Simulation summary

Calculations on the Pd-Pt-Zn compound Pd3Pt4Zn2 [#12] with r2SCAN yield an E_f of -0.29 eV/atom.